Computed values

SevenNet-l3i5 (machine-learned potential) run on Rh6NiAl5 [Cmmm] finished: shear modulus (Hill average) = 61.02 GPa, Young's modulus (Hill average) = 166.5 GPa, Poisson's ratio (Hill average) = 0.364, longitudinal speed of sound in a polycrystal = 5.859 km/s, transverse speed of sound in a polycrystal = 2.708 km/s, elastic Debye temperature = 381.6 K
CHGNet 0.3.0 (machine-learned potential) run on SrMn2F6 [C2/m] (remark: not the ground state) finished: shear modulus (Hill average) = 15.03 GPa, Young's modulus (Hill average) = 39.97 GPa, Poisson's ratio (Hill average) = 0.330, longitudinal speed of sound in a polycrystal = 4.124 km/s, transverse speed of sound in a polycrystal = 2.079 km/s, elastic Debye temperature = 272.5 K
LDA run on Cs2AlHF4 [P4/mmm] finished: shear modulus (Hill average) = 21.19 GPa, Young's modulus (Hill average) = 53.31 GPa, elastic constant C11 = 63.51 GPa, elastic constant C12 = 9.61 GPa, elastic constant C13 = 28.61 GPa, elastic constant C33 = 80.07 GPa
PET-OMat-S (machine-learned potential) run on FeRh5Ga4 [P4/mmm, No. 123] finished: shear modulus (Hill average) = 64.52 GPa, Young's modulus (Hill average) = 172.6 GPa, elastic constant C11 = 241.8 GPa, elastic constant C12 = 144.5 GPa, elastic constant C13 = 145.6 GPa, elastic constant C33 = 242.0 GPa
Stillinger-Weber (force field) run on CdHg2Zn2S5 [Cm, No. 8] finished: shear modulus (Hill average) = 27.28 GPa, Young's modulus (Hill average) = 72.80 GPa, highest zone-centre vibration of the computed cell = 442.4 cm⁻¹, energy of mixing from Hg3Zn2S5 and Cd3Zn2S5 in the Cm structure = -0.422 meV/atom, Poisson's ratio (Hill average) = 0.334, longitudinal speed of sound in a polycrystal = 4.325 km/s
r2SCAN run on Fe2SiGe [P4/mmm, No. 123] finished: shear modulus (Hill average) = 85.84 GPa, Young's modulus (Hill average) = 229.8 GPa, energy of mixing from FeSi and FeGe in the Pm-3m structure = 43.06 meV/atom, Poisson's ratio (Hill average) = 0.339, longitudinal speed of sound in a polycrystal = 6.603 km/s, transverse speed of sound in a polycrystal = 3.261 km/s
PBEsol run on BaSc2HfO6 [Pmc21] finished: shear modulus (Hill average) = 76.58 GPa, Young's modulus (Hill average) = 199.0 GPa, Poisson's ratio (Hill average) = 0.299
PET-MAD-S 1.6 (machine-learned potential) run on ZnInSiN3 [Cc, No. 9] finished: shear modulus (Hill average) = 90.34 GPa, Young's modulus (Hill average) = 231.5 GPa, Poisson's ratio (Hill average) = 0.281, longitudinal speed of sound in a polycrystal = 7.118 km/s, transverse speed of sound in a polycrystal = 3.928 km/s, elastic Debye temperature = 571.9 K